Calculated properties

Calculations on the reaction O-H* + Hf(NMe2)4 → O-Hf(NMe2)3* + HNMe2 (Hf(NMe2)4 = tetrakis(dimethylamido)hafnium) at a full inhibitor layer of bis(dimethylamino)dimethylsilane (bound by SiMe2(NMe2)2 + H* → SiC4H12N* + C2H7N; 2.0 per nm²), less one molecule per cell, on amorphous TiO2 with 4.1 OH per 100 Å² of surface (A = 1.46 nm² per cell) with r2SCAN+rVV10 (remark: not checked against measurements; one patch of a glass that a learned potential made) yield a reaction energy from the separated reactants to the adsorbed products of -2.02 eV and a reaction energy from the separated reactants to the separated products of -1.41 eV.